First-principles data

Task: estimate the GGA-PBEsol result for a defect pair of tantalum incorporated on the molybdenum sublattice and oxygen incorporated on the sulfur sublattice in 2H-molybdenum disulfide (space group P63/mmc) (2H, expt. lattice constants, q = -1, Cs defect symmetry).
Answer: O-Ta bond distance at the defect site 2.059 Å